Computed values

Task: estimate the HSE06 result for a manganese-for-aluminum substitution (Mn_{Al}) in 2H-aluminum nitride (charge +2, spin 1, about C3v symmetry, nucleus: N with 4 Al at 1.87 to 1.90 Å, 3.66 Å from the atom with the most spin, mean of 6 alike).
Answer: principal ¹⁴N hyperfine value (smallest in size) 0.22 MHz, principal ¹⁴N hyperfine value (middle in size) 0.28 MHz, principal ¹⁴N hyperfine value (largest in size) 0.69 MHz and core-polarization part of the isotropic ¹⁴N hyperfine coupling -0.06 MHz

Q: What does G0W0@ωB97X-D3(BJ)//ωB97X-D3(BJ) give for gaseous Pd(MeCp)(allyl) (name: (allyl)(methylcyclopentadienyl)palladium) (remark: not checked against measurements)?
A: The binding energy of occupied level 13 (counted from the highest, with levels of like energy grouped) is 13.4 eV, the binding energy of occupied level 14 (counted from the highest, with levels of like energy grouped) is 13.9 eV, the binding energy of occupied level 15 (counted from the highest, with levels of like energy grouped) is 14.4 eV, the binding energy of occupied level 16 (counted from the highest, with levels of like energy grouped) is 14.8 eV, the binding energy of occupied level 17 (counted from the highest, with levels of like energy grouped) is 16.4 eV and the binding energy of occupied level 18 (counted from the highest, with levels of like energy grouped) is 17.3 eV.